With RPBE on r²SCAN geometries, we obtain for the recoil ejection of Si from the surface of F-Si(100)(2×1) with one Si-F bond on each dimer atom (Si kicked along the outward surface normal, bonded by 4 Si-Si bonds, 2.71 Å beneath the topmost atom, 1.18 nm² supercell, T = 0 K) (remark: the same calculation in r2SCAN missed its lab check on differences between elements' cohesive energies) a ΔE for removal of neutral Si to infinity (all atoms frozen) of 8.18 eV.